Computed values

ωB97X-D3(BJ) predicts that gaseous AsEt (name: ethylarsenic) has a zero-point energy of 1.773 eV, a lowest harmonic wavenumber of 224 cm-1 and a highest harmonic wavenumber of 3136 cm-1.